Calculated properties

HSE predicts that LiHfNO (space group Pmmn) has a volume of 10.6 Å³ per atom.